DFT results

| Formula | Symmetry | Method | Result | expt. |
|---|---|---|---|---|
| Au1 S2 Sb1 | C2/c | GGA-PBE | enthalpy of formation -0.17 eV atom⁻¹ | - |
| titanium(IV) carbide | P63mc | GGA-PBE | enthalpy of formation -0.37 eV atom⁻¹ | TiC (NaCl type, Fm-3m): formation enthalpy = -185 kJ/mol (298 K) |
| Ga1 Ge2 In1 Te5 | P3m1 | LDA | enthalpy of formation -0.15 eV atom⁻¹ | - |
| Bi1 Cu2 Sn1 | P-6m2 | revPBE | DOS within ~0.2 eV of EF 0.394 states/eV per atom | - |